trigonal Al<sub>3</sub>Ru<sub>2</sub>Ni (No. 164) by PW91 (remark: doubtful: it includes the strain energy of another functional's geometry) → excess enthalpy over a mechanical mixture of Pm-3m RuAl and Pm-3m NiAl -57.78 meV atom⁻¹